DFT results

compound	space group	theory	remark	mean electron mass [m_e]
ordered In0.75Al0.25P0.75Sb0.25	R3m, no. 160	DFT (PBEsol)	-	0.07
TiN2O6F2	P-3, no. 147	rVV10	doubtful	4.16
ordered YSc0.5In0.5N2	Cmmm, no. 65	v2-sregTM	-	0.29
SnCaI4	C2/m, no. 12	DFT-LDA	-	0.39